DFT results

formula  space group  system  method  remark  result
otherwise H-saturated Ge(001)(2×1)  -  reaction Si2H6(g) → SiH3* + SiH3* (dissociative adsorption; SiH3 goes to the Ge atom and SiH3 to the Sn atom) at the two atoms of one dimer (bare Ge and bare Sn), A = 2.56 nm² per surface cell  transition-state theory on HSE06-D3(BJ)//r2SCAN+rVV10  r2SCAN+rVV10 missed its lab check on barriers  log10 of the rate of crossing the barrier in s⁻¹ (from the gas at 1 Torr, per free site, 300 °C) 3.3; log10 of the rate of crossing the barrier in s⁻¹ (from the gas at 1 Torr, per free site, 400 °C) 3.1; log10 of the rate of crossing the barrier in s⁻¹ (from the gas at 1 Torr, per free site, 500 °C) 2.9; log10 of the rate constant of crossing the barrier in s⁻¹ (from the adsorbed state, 300 °C) 8.9; log10 of the rate constant of crossing the barrier in s⁻¹ (from the adsorbed state, 400 °C) 9.3; log10 of the rate constant of crossing the barrier in s⁻¹ (from the adsorbed state, 500 °C) 9.6
hydroxylated α-quartz SiO2(0001) with 9.7 geminal silanols per nm²  -  etch step (*O)SiF3 + HF(g) → *OH + SiF4(g) (HF breaking the last Si-O back bond; once the site has reacted with 1 HF), surface area of 1.44 nm² per cell  r2SCAN+rVV10  this method missed its lab check on barriers; a higher saddle may lie on the way  activation barrier (from the adsorbed state) 1.44 eV; transition-state energy (relative to the separated reactants) 0.87 eV; reverse barrier (from the adsorbed products) 1.46 eV
hafnium zirconate (HfZrO4)  Pc  Pt_Hf center, N↑ − N↓ equivalent to 1 μB at q = -3 and 0 μB at q = -4  HSE06  it has rearranged away from the named sites; one charge is never the lowest (negative U); the host also self-traps holes; such energies were too low in their lab check  vertical emission energy if radiative (hole capture at charge -4) 2.24 eV; vertical photoionization energy (hole release from charge -3) 5.25 eV
a bilayer of α-In2Se3-type In2S3 (fourfold side down) on α-In2Se3-type In2S3 (fourfold side up) sliding from AcBbA BcCaB to AcBbA CaAbC stacking  -  sites lettered from the bottom, anions in capitals  r2SCAN+rVV10  not checked against measurements; a layer's own planes slip at some shifts, so it may keep its form only by symmetry  energy of a shear domain wall (Frenkel-Kontorova model) 0.736 eV/nm; energy of a tensile domain wall (Frenkel-Kontorova model) 1.317 eV/nm; width of a tensile domain wall (Frenkel-Kontorova model) 6.59 nm
strontium-doped HfO2 in the polar Pca2_1 phase, Sr on 3.12% of cation sites with compensating V_O on 1.56% of O sites  -  (111) film, equibiaxial strain -2%, one SQS realization, cell contents Hf31SrO63  r2SCAN+rVV10  -  mean Born effective charge of Sr 2.67 e; mean Born effective charge of Hf 5.17 e; mean Born effective charge of O -2.59 e
cleavage of the Nb–O bond by H2O2 (O–O bond retained) in water for the NbO(OH)2-ONbO(OH)2 cluster model of Nb2O5  -  pathway with the entering group first bound to the metal, at 1 M etchant with 3 more explicit waters  ωB97M-V/SMD//B3LYP-D4  this method missed its lab check; includes the metal's uptake of water; the metal may hold too few waters; forms with a further bridge, which can be much lower, were left out  electronic energy of the reactant complex relative to the separated reactants -72.5 kJ/mol; electronic energy of the first transition state relative to the separated reactants (Nb-O forms) -77.1 kJ/mol; electronic energy of the first intermediate relative to the separated reactants (with the bond whole and a new group other than water on the metal) -91.6 kJ/mol; electronic energy of the second transition state relative to the separated reactants (H transfer) -72.5 kJ/mol; electronic energy of the second intermediate relative to the separated reactants (with the bond whole and a new group other than water on the metal) -82.5 kJ/mol; electronic energy of the third transition state relative to the separated reactants (Nb-O forms and H transfer) -88.0 kJ/mol
hydroxylated monoclinic HfO2(-111), with 2.3 terminal OH, 2.3 bridging OH and 2.3 H2O per nm²  -  reaction O-H* + SiMe3(NMe2) → O-SiMe3* + HNMe2 (first ligand exchange), in-plane supercell area of 1.31 nm²  r2SCAN+rVV10  not checked against measurements  adsorption energy before reaction (negative if bound) -0.82 eV; reaction energy (from the separated reactants to the separated products) -0.65 eV; reaction energy (from the separated reactants to the separated products, at the best site found) -0.92 eV
substitutionally doped TiO2 (α-PbO2 prototype, 8 formula units) with Y occupying 2 of the Ti sites and Cl occupying 2 of the O sites  -  energetically most favorable arrangement found, stress-free cell (P-1)  r2SCAN+rVV10  not checked against measurements; the α-PbO2-type cell is probably only metastable; the α-PbO2-type cell is partly reconstructed; the α-PbO2-type cell's phonons weren't tested  mean bond length of Ti 1.908 Å; effective coordination number of Ti 4.7; mean bond length of Y 2.293 Å; effective coordination number of Y 5.4